Calculated properties

r²SCAN+U+rVV10 run on Cl6NaSnV (space group No. 163) finished: net magnetic moment μ = 0.00 μB/atom